Calculated properties

Formula & Symmetry & Case & Functional & Result \\
\hline
CsRbCd2Bi2 & P4mm, No. 99 & lattice fixed to that of CsRbMg2Bi2 & r2SCAN+SOC & density of states within about 0.2 eV of the Fermi level 0.103 states/eV per atom \\
FeIn3 & P42/mnm, No. 136 & lattice fixed to that of RuIn3 & HSE06 & net moment 0.70 μB per atom \\
Ta2VMnCo2 & C2/m, No. 12 & - & PBEsol & lowest optical phonon at the zone centre (negative if imaginary) 116.6 cm⁻¹ \\
Zr2TaN3 & Immm, No. 71 & - & PBEsol & density of states within about 0.2 eV of the Fermi level 0.346 states/eV per atom; shear modulus (Hill average) 158.8 GPa; Young's modulus (Hill average) 404.4 GPa; Drude plasma energy (mean over directions) 8.923 eV; resistivity times mean free path, ρλ (mean over directions) 6.007 10⁻¹⁶ Ω m²; Poisson's ratio (Hill average) 0.273 \\
Co2VSi2 & I4/mmm, No. 139 & - & HSE06 & volume 11.9 Å³ per atom \\
BeAl2SiN4 & I-42m, No. 121 & - & PBEsol & energy of formation -1.36 eV per atom \\
Ca4Sn2SeS7 & Pm & - & LDA & calculated smallest direct gap 0.559 eV \\
Ga2AlBP4 & P-42m, No. 111 & - & LDA & energy of formation -0.33 eV per atom \\